Computed values

Formula  Case  Theory  Remark  Transition level above valence band of 4H-SiC (+2/+1) [eV]
substitutional O on the C sublattice with added H, close to the interface of SiO2 on 4H-SiC(11-20)  interface 1, depth 2.5 Å on the 4H-SiC side  TASK  one site in one model; one charge is only metastable; includes a wider rearrangement of the stack; the same calculation in HSE06 missed its lab check  -0.58